Within PBE0-D3(BJ) on r2SCAN+rVV10 geometries, the reaction Si-Si + HF → Si-F + H-Si of one molecule with one Si-Si bond in SiOₓ (amorphous, x = 1.5, cell formula Si₄₄O₆₆) (at one 2.33 Å bond picked for a low transition state, with the attacked Si bonded to 2 O and 2 Si, and the leaving Si to 2 O and 2 Si at angles of 101°, 111° and 122° to the bond) (remark: the glass is a bond-switching model) is found to have a theoretical band gap Eg at Γ of the pristine host (no molecule present) of 4.58 eV, a theoretical supercell band gap at Γ with the unreacted molecule nearby of 4.63 eV and a theoretical HOMO–LUMO gap of the product cell at Γ of 4.89 eV. The reaction Si-N + HCl → Si-Cl + H-N of one molecule with one Si-N bond in non-crystalline SiOCN with 11 atom % H (represented by Si₄₀O₄₀N₁₈C₁₀H₁₄) (at one 1.69 Å bond picked for a low transition state, with the attacked Si bonded to 2 O and 2 N, and the leaving N to 1 H and 2 Si at angles of 117° and 135° to the bond) was studied in PBE0-D3(BJ) on r2SCAN+rVV10 geometries (remark: the glass is a bond-switching model; the highest of 2 saddles; the attacked bond doesn't fully break; a higher saddle may lie on the way), where its theoretical HOMO–LUMO gap of the transition-state cell at Γ equals 6.00 eV. The reaction Si-N + HF → Si-F + H-N of one molecule with one Si-N bond in hydrogenated silicon-rich silicon nitride (SRN, a-SiN:H, H atomic fraction 13%) represented by Si₅₂N₅₆H₁₆ (at one 1.85 Å bond picked for a low transition state, with the attacked Si bonded to 4 N, and the leaving N to 3 Si at angles of 110° and 131° to the bond) was studied in r2SCAN+rVV10 (remark: the glass is a bond-switching model), where its theoretical band gap Eg at Γ of the pristine host (no molecule present) equals 2.65 eV. The reaction Si-O + H2O → Si-OH + H-O of one molecule with one Si-O bond in glassy Al₂SiO₅ (at one 1.61 Å bond picked as typical, with the attacked Si bonded to 4 O, and the leaving O to 2 Si at an angle of 144° to the bond) was studied in PBE0-D3(BJ) on r2SCAN+rVV10 geometries (remark: a learned potential made the glass), where its theoretical band gap Eg at Γ of the pristine host (no molecule present) equals 6.62 eV, its theoretical supercell band gap at Γ with the unreacted molecule nearby equals 6.49 eV and its theoretical HOMO–LUMO gap of the product cell at Γ equals 6.60 eV. Within r2SCAN+rVV10, the reaction Si-F + H2O → Si-OH + HF of one molecule with one Si-F bond in fluorosilicate glass (SiOF) with 7% F (modelled as Si36F8O68) (at one 1.58 Å bond picked as typical, with the attacked Si bonded to F at 1.58, O at 1.60, O at 1.62 and O at 1.62 Å, and the leaving F to 1 Si) (remark: the glass is a bond-switching model) is found to have a theoretical band gap Eg at Γ of the pristine host (no molecule present) of 6.39 eV, a theoretical supercell band gap at Γ with the unreacted molecule nearby of 5.39 eV, a theoretical HOMO–LUMO gap of the transition-state cell at Γ of 6.21 eV and a theoretical HOMO–LUMO gap of the product cell at Γ of 6.38 eV. Within PBE0-D3(BJ) on r2SCAN+rVV10 geometries, the reaction P-O + HCl → P-Cl + H-O of one molecule with one P-O bond in PSG with a 1:8 P:Si atomic ratio (modeled as Si₃₂P₄O₇₄) (at one 1.58 Å bond picked for a low transition state, with the attacked P bonded to 4 O, and the leaving O to 1 P and 1 Si at an angle of 137° to the bond) (remark: the glass is a bond-switching model) is found to have a theoretical band gap Eg at Γ of the pristine host (no molecule present) of 7.93 eV, a theoretical supercell band gap at Γ with the unreacted molecule nearby of 7.30 eV and a theoretical HOMO–LUMO gap of the product cell at Γ of 7.97 eV. The reaction Si-N + CH3OH → Si-OCH3 + H-N of one molecule with one Si-N bond in Si₄₄N₆₂H₂₆ model of a-SiN:H with 20% hydrogen content (at one 1.76 Å bond picked as typical, with the attacked Si bonded to 4 N, and the leaving N to 3 Si at angles of 120° and 122° to the bond) was studied in PBE0-D3(BJ) on r2SCAN+rVV10 geometries (remark: the glass is a bond-switching model), where its theoretical band gap Eg at Γ of the pristine host (no molecule present) equals 6.19 eV and its theoretical supercell band gap at Γ with the unreacted molecule nearby equals 6.10 eV. Within PBE0-D3(BJ) on r2SCAN+rVV10 geometries, the reaction Si-O + HF → Si-F + H-O of one molecule with one Si-O bond in glassy Si₄O₅N₂ (at one 1.59 Å bond picked as typical, with the attacked Si bonded to 4 O, and the leaving O to 2 Si at an angle of 128° to the bond) (remark: a learned potential made the glass; the attacked bond doesn't fully break) is found to have a theoretical HOMO–LUMO gap of the product cell at Γ of 6.76 eV.